According to rev-vdW-DF2, HfSSe (P3m1) (-4.5% uniaxial strain along [0001], other dimensions held) has a lowest optical phonon frequency at Γ (imaginary shown as negative) of 108.5 cm⁻¹.